First-principles data

Calculations on the reaction Si2H6(g) + Cl* → SiH3* + SiH3Cl(g) (exchange with a surface group; the two bonds swap partners) at a surface Si atom on Cl/Si(001)-(2×1) (2.36 nm² slab cell) with r2SCAN+rVV10 (remark: not checked against measurements) yield an adsorption energy before reaction (negative if bound) of -0.21 eV, a reaction energy (from the separated reactants to the separated products) of -0.30 eV and a reaction energy (from the separated reactants to the adsorbed products, before desorption) of -0.18 eV.
Calculations on the reaction O-AlMe(OiPr)* + H → O-AlMe* + iPrOH (ligand's removal by a hydrogen atom; following O-H* + AlMe2(OiPr) → O-AlMe(OiPr)* + CH4; the grafted Al is bonded to one O and one OH of the surface) on α-cristobalite SiO2(101) with 4.9 single silanols per nm² (1.63 nm² cell) with ωB97M-V//r2SCAN+rVV10 (remark: not checked against measurements) yield an adsorption energy before reaction (negative if bound) of 0.04 eV, a reaction energy (from the separated reactants to the separated products) of 1.23 eV, a reaction energy (from the separated reactants to the adsorbed products, before desorption) of 0.57 eV and a desorption energy of the gaseous product of 0.65 eV.